Computed values

gaseous CHF2CF2CH2F, name: 1,1,2,2,3-pentafluoropropane / r²SCAN-D4//ωB97X-D3(BJ) / adiabatic ionization energy 10.80 eV
a-SiO$_2$ slab with 4.1 surface OH per nm², reaction [C4H7O2]* + Hf(NMe2)4 → NMe2* + [C4H7O2]Hf(NMe2)3 (Hf(NMe2)4 = tetrakis(dimethylamido)hafnium) at a full inhibitor layer of butanoic acid (bound by nPrCOOH + OH* → C4H7O2* + H2O; 3.4 per nm²), less one molecule per cell,, cell footprint 1.45 nm² / HSE06-D3(BJ)//r²SCAN+rVV10 (remark: not checked against measurements; a higher saddle may lie on the way; an unconfirmed saddle; one patch of a glass that a learned potential made; the slab has a lower form) / transition-state energy relative to the separated reactants 0.37 eV / surface reaction barrier starting from the adsorbed state 1.28 eV
amorphous Al$_2$O$_3$ surface with OH at an areal density of 7.2 nm⁻², C atom (in C2H4O; bonded to H, O and C, and to O of the surface) of reacted MeCHO (bonded to the surface, from which H2O came loose), coverage 0.90 × 10¹⁴ cm⁻² / PBEsol ΔSCF on r²SCAN+rVV10 geometries (remark: one small patch, and a learned potential made the glass; the surface is metastable, as it has a lower form; other products may be lower) / E$_B$(C 1s) (adsorbate-free surface E$_{vac}$ = 0, calibrated to one experimental line) 292.66 eV
short-circuited TiN(111)/wz-Al$_{0.67}$Sc$_{0.33}$N(0001)/TiN(111) heterostructure with each electrode terminated by its Ti plane, 8 cation monolayers, zigzag-chain minority-cation order, rs-TiN epitaxially strained to the film, abrupt interfaces, single-domain state, values for the interface that P points toward / r²SCAN+rVV10 (remark: not checked against measurements; the electrode is strained by up to 5.6%) / interfacial Sc–Ti contact density (Sc in the film, Ti in the electrode) 25.3 per nm² / minimum distance between Sc in the film and Ti in the electrode 2.77 angstrom / mean interfacial bond length between film Sc and electrode Ti 3.68 angstrom / interfacial Al–Ti contact density (Al in the film, Ti in the electrode) 21.7 per nm² / minimum distance between Al in the film and Ti in the electrode 3.00 angstrom / mean interfacial bond length between film Al and electrode Ti 3.02 angstrom
a-HfO$_2$ slab with 6.7 surface OH per nm², reaction O-H* + Hf(NEtMe)4 → O-Hf(NEtMe)3* + HNEtMe (Hf(NEtMe)4 = tetrakis(ethylmethylamido)hafnium) at a full inhibitor layer of aniline (bound by aniline + OH* → C6H6N* + H2O; 4.2 per nm²), less one molecule per cell,, cell footprint 1.19 nm² / r²SCAN+rVV10 (remark: a surface atom is drawn up, over an unknown barrier; an unconfirmed saddle; one patch of a glass that a learned potential made) / H–N distance of the forming or breaking bond in the activated complex 1.20 angstrom / Hf–O distance of the forming or breaking bond in the activated complex 3.62 angstrom / O–H distance of the forming or breaking bond in the activated complex 1.32 angstrom / Hf–N distance of the forming or breaking bond in the activated complex 2.20 angstrom
Cu interstitial in a-WSi$_2$, inserted into the largest voids, then relaxed, average over sites / PBEsol on r²SCAN geometries (remark: the same calculation in r2SCAN missed its lab check; a learned potential made the glass; other atoms move most in some hops; some hops don't start from their lowest state; single hops understate the barrier to diffusion) / lowest barrier for a single hop 0.72 eV / solution energy at the transition state of the lowest-barrier hop (bulk Cu reference) 0.62 eV
C (Fd-3m), Bi on C's site, charge +1, no free-carrier scattering, 1e20 defects/cm³ / PBEsol (partly with r²SCAN force constants) + T-matrix and Boltzmann transport (remark: the same calculation in r2SCAN missed its lab check on dopants that give free carriers; from a small supercell, whose images affect the defect strongly) / mean phonon scattering rate at 4 THz due solely to defect-induced IFC changes 0.26 ns⁻¹ / mean phonon scattering rate at 6 THz due solely to defect-induced IFC changes 1.4 ns⁻¹ / mean phonon scattering rate at 8 THz due solely to defect-induced IFC changes 5.2 ns⁻¹ / mean phonon scattering rate at 12 THz due solely to defect-induced IFC changes 52 ns⁻¹ / mean phonon scattering rate at 16 THz due solely to defect-induced IFC changes 180 ns⁻¹ / mean phonon scattering rate at 24 THz due solely to defect-induced IFC changes 95 ns⁻¹
amorphous InGaZnO4 (cooled at 3 K/ps), O atom (bonded to 2 In and 2 Ga; to 2 In and 1 Ga without the defect; 3.41 Å from the defect) at interstitial H (charge -1; as a hydroxyl; nearest metals Ga at 2.4 Å, In at 2.5 Å, Zn at 2.6 Å, In at 2.6 Å and Ga at 3.5 Å) / HSE06 on r²SCAN geometries (remark: such values missed their lab check; a learned potential made the glass; metals trap two of the electrons, and in HSE06 such forms are almost never as stable as charge +1; includes a lasting rearrangement of the glass) / C_Q(¹⁷O) -1.58 MHz
amorphous GaZnO_x (Ga/Zn = 1/1), Ga atom (neighbours O at 1.81, 1.83, 1.87 and 1.90 Å; nearest metal Zn at 3.05 Å; 4.19 Å from the defect) at an O vacancy (charge +1; the missing O was bonded to 2 Ga and 1 Zn; nearest metals Ga at 1.6 Å, Zn at 2.6 Å, Ga at 2.7 Å, Ga at 3.1 Å and Zn at 3.2 Å) / HSE06 on r²SCAN geometries (remark: a learned potential made the glass; this form is never the stable one in HSE06) / s-orbital spin population in the atom's PAW sphere 0.005 electrons / l = 1 projected spin population in the atom's PAW augmentation sphere 0.006 electrons / on-site d spin population (PAW sphere) 0.002 electrons
a-TiO$_2$ slab with 4.1 surface OH per nm², reaction O-H* + Ru(cymene)(chd) → O-Ru(chd)(cymene·H)* (Ru(cymene)(chd) = (1,3-cyclohexadiene)(p-cymene)ruthenium), cell footprint 1.46 nm² / r²SCAN+rVV10 (remark: one patch of a glass that a learned potential made) / d$_{TS}$(H–C) of the bond formed in the reaction 1.38 angstrom / d$_{TS}$(Ru–O) of the bond formed in the reaction 2.22 angstrom / d$_{TS}$(O–H) of the bond cleaved in the reaction 1.24 angstrom / lower bound on the imaginary frequency of the transition state 1280 cm⁻¹
gaseous RuMeCl3, name: trichloro(methyl)ruthenium / binary-encounter-Bethe (BEB) theory on Hartree-Fock orbitals with an ωB97M-V threshold (remark: not checked against measurements; Hartree-Fock's electronic state may differ from DFT's; a ground state's spin is unsure) / 10 eV total electron ionisation (EI) cross-section 0.167 Å² / 12 eV total electron ionisation (EI) cross-section 0.699 Å² / 15 eV total electron ionisation (EI) cross-section 2.18 Å² / 20 eV total electron ionisation (EI) cross-section 5.99 Å² / 30 eV total electron ionisation (EI) cross-section 11.2 Å² / 50 eV total electron ionisation (EI) cross-section 15.7 Å²
gas-phase dissociation Ru(EtCp)Me(CO) → RuMe(CO) + EtCp / ωB97M-V//ωB97X-D3(BJ) (remark: not checked against measurements) / dissociation energy at 0 K 3.83 eV
the gas-phase dissociation BF → B + F / ωB97M-V//ωB97X-D3(BJ) (remark: not checked against measurements) / dissociation energy at 0 K 7.88 eV
gas-phase Ge⁻ formation from Ge(OH)⁻ by OH elimination / ωB97M-V//ωB97X-D3(BJ) (remark: not checked against measurements) / E$_{diss}$ at 0 K 3.58 eV
loss of one H atom from adsorbed AlH$_3$I to the surface, forming AlH$_2$I* and H*, on Al-terminated Al$_3$Ti(110) / harmonic transition-state theory on RPBE//rev-vdW-DF2 / log10 of the forward rate constant in s⁻¹ at 200 °C 12.3 / log10 of the forward rate constant in s⁻¹ at 300 °C 12.5 / log10 of the forward rate constant in s⁻¹ at 400 °C 12.7 / log₁₀(k_−1/s⁻¹), reverse step, per site with θ = 1 for each reacting adsorbate, T = 300 °C 11.7
zinc blende AlN with Lu on 4.17% of the cation sites, stress-free, one quasi-random Al46Lu2N48 cell / PBEsol (remark: not checked against measurements) / total energy difference with respect to the wurtzite phase 50.1 meV per formula unit
bare C54-TiSi2(001), surface Ti atom (bonded to H and 8 Si, and to C of the adsorbate; 0.1 Å above the adsorbate-free surface's top heavy atom) beside intact adsorbed GaMe3, coverage 0.64 per nm² / RPBE ΔSCF on r²SCAN+rVV10 geometries (remark: its lab check passed, but had no case like this; the thin slab distorts; the surface is metastable, as it has a lower form; at best metastable, as a reacted form is lower) / Ti 2p3/2 BE shift from the substrate signal 0.61 eV
single Rh adatom on free-standing pristine graphene under 2% biaxial tensile strain, as adsorbed / r²SCAN+rVV10 (remark: this method missed its lab check) / out-of-plane distance from the centre plane of the sheet 1.76 angstrom
gas-phase reaction InH2(nPr) → InH3 + propene / CCSD(T)//PBE0-D3(BJ) (remark: not checked against measurements) / ΔH‡_298K for a single step 135.8 kJ mol⁻¹
Y-doped monoclinic Hf$_{0.5}$Zr$_{0.5}$O$_2$ (P21/c) with 6.25% of cation sites doped, charge-compensating O vacancies on 1.56% of O sites and uncompensated O vacancies on a further 1.56%, relaxed lattice parameters and positions (zero stress), one Hf$_{15}$Zr$_{15}$Y$_2$O$_{62}$ SQS, no configurational averaging / HSE06 on r²SCAN+rVV10 geometries (remark: not checked against measurements; a structure wasn't relaxed in its final electronic state) / calculated VBM–CBM gap (counting any defect levels) 1.6 eV
gaseous TiCl4(NCMe)⁻, doublet, in loosely held pieces, anion of: (acetonitrile)tetrachlorotitanium / ωB97X-D3(BJ) / ZPVE 1.391 eV
reactant complex of the gas-phase reaction MoO2Br2 + SiH3NHSiH3 → MoO2(N(SiH3)2)Br + HBr, singlet; second reactant: a molecular model of an imide bridge; surface modeled: silicon nitride / ωB97X-D3(BJ) / distance between the H and Br atoms that become bonded in the reaction 2.61 angstrom / Mayer bond order of the new H–Br bond made by the reaction 0.00
monoclinic (P21/c) Hf0.75Zr0.25O2 with uncompensated vacancies on 4.69% of the O sites, stress-free, one quasi-random Hf24Zr8O61 cell / LDA (remark: not checked against measurements) / ΔE relative to the polar Pca2_1 phase -33.3 meV per formula unit
single gas-phase pair of neutral Cr and Ag atoms, lowest state identified, atoms colliding head-on, vs. initial relative kinetic energy / scalar-relativistic r²SCAN (remark: not checked against measurements) / apsis of the collision at 1 eV 1.945 angstrom / apsis of the collision at 3 eV 1.811 angstrom / apsis of the collision at 10 eV 1.583 angstrom / apsis of the collision at 30 eV 1.339 angstrom / apsis of the collision at 100 eV 1.054 angstrom / apsis of the collision at 300 eV 0.818 angstrom